First-principles data

Compound & System & Theory & Remark & Result \\
\hline
O vacancy near the interface of a HfO$_2$ and SiO$_2$ bilayer on Si(110), HfO$_2$ outermost & 1.5 Å into the amorphous HfO2 from interface 2, the first interface of SiO2 with HfO2, total charge +1, reaction: H in the O vacancy → the vacancy + H on a nearby anion & HSE06 + transition-state theory with a kT/h prefactor & one path at one site in one model; not checked against measurements & log10 of the zero-point-corrected forward rate per second (at 125 °C) -16.8; log10 of the zero-point-corrected forward rate per second (at 400 °C) -4.4; log10 of the zero-point-corrected reverse rate per second (at 125 °C) 10.2; log10 of the zero-point-corrected reverse rate per second (at 400 °C) 11.5 \\
an O vacancy near the interface of GeO2 on Ge(001) & 2.1 Å into the amorphous GeO2 from interface 1, total charge 0, reaction: Ge-Ge + H2O → Ge-OH + H-Ge & HSE06 + transition-state theory with a kT/h prefactor & one path at one site in one model; r2SCAN's zero-point terms may not suit the hybrids; not checked against measurements & log10 of the zero-point-corrected forward rate per second (at 125 °C) -8.1; log10 of the zero-point-corrected forward rate per second (at 400 °C) 0.7; log10 of the zero-point-corrected reverse rate per second (at 125 °C) 1.4; log10 of the zero-point-corrected reverse rate per second (at 400 °C) 6.3 \\
normally bonded Si-N pair near the polar-face 4H-SiC/nitrided SiO$_2$ interface & 1.2 Å into the 4H-SiC from interface 2, the C face, (000-1), of 4H-SiC against nitrided SiO2, total charge 0, reaction: among the atoms of Si-N + H2O, a step that breaks O-H and forms N-H and Si-O & r2SCAN + transition-state theory with a kT/h prefactor & one path at one site in one model; a more direct path may be much lower; not checked against measurements & log10 of the zero-point-corrected forward rate per second (at 125 °C) 9.1; log10 of the zero-point-corrected forward rate per second (at 400 °C) 10.9; log10 of the zero-point-corrected reverse rate per second (at 125 °C) 10.8; log10 of the zero-point-corrected reverse rate per second (at 400 °C) 11.9 \\
V_O defect in the interface region of HfO$_2$ on Si(001) & 1.1 Å into the amorphous HfO2 from interface 1, the upper (001) face of Si against HfO2, total charge 0, reaction: the O vacancy + H2 → 2 H on its cations & HISS + transition-state theory with a kT/h prefactor & one path at one site in one model; the bonds that change differ from those named; an end point may not be fully relaxed; more than one step, with one saddle converged; the reactants have a lower arrangement; not checked against measurements & log10 of the zero-point-corrected forward rate per second (at 125 °C) 4.7; log10 of the zero-point-corrected forward rate per second (at 400 °C) 8.3 \\